At the HSE06 on r2SCAN+rVV10 geometries level, Be-doped m-HfO2 (P21/c), 3.12 cat% Be, with 1.56% compensating O vacancies (in-plane cell vectors of the polar phase's (111) plane scaled by 0% biaxial strain, own orientation of lowest energy, one special quasi-random Hf31BeO63 cell) (remark: not checked against measurements; the monoclinic phase is strongly distorted) shows a highest filled level relative to the polar Pca21 film's (aligned at the anions) of -0.07 eV and a lowest empty level relative to the polar Pca21 film's (aligned at the anions) of 0.26 eV.